DFT results

formula  space group  case  theory  remark  energy of CH4's fragments side by side in RPBE [eV]
Rh2In2Sn(0001) surface  P-3m1, trigonal  -  RPBE  on (0001), nearest to Rh  1.63
Mg2Ir(011) surface  Pnma, orthorhombic  -  RPBE  -  0.39
TbPtP(10-11) surface  P-6m2, hexagonal  -  RPBE  -  0.17
Sc2Pt2In(201) surface  P4/mbm, tetragonal  -  RPBE  -  0.73
C15 LaPt2  Fd-3m  (100) surface  RPBE  -  0.29
NdNiBN(001) surface  P4/nmm, tetragonal  -  RPBE  -  1.44
Rh3Ga3Ge4(111) surface  Im-3m, cubic  -  RPBE  on (111), nearest to Rh  1.32
ThRhSn(11-21) surface  P-62m, hexagonal  -  RPBE  on the ThRh side of (11−21), nearest to Rh and Th  0.25
PrNi2P2(103) surface  I4/mmm, tetragonal  -  RPBE  -  1.53
Mo2Ga2C(0001) surface  P6_3/mmc, hexagonal  -  RPBE  -  -0.15
ScMo2CN2(0001) surface  P6_3/mmc, hexagonal  -  RPBE  -  -1.80
Lu2Cu2In(201) surface  P4/mbm, tetragonal  -  RPBE  -  0.13
Ir3ZnB2(001) surface  I-4m2, tetragonal  -  RPBE  on the first side of (001), nearest to Ir and Zn  0.60
YAl2  Fd-3m  (111) surface  RPBE  on the Y side of (111), nearest to Al and Y  0.42
Rh3In3Ge4  Im-3m  (111) surface  RPBE  on (111), nearest to Rh  1.46
RhCu6Au(111) surface  Fm-3m, cubic  -  RPBE  -  0.62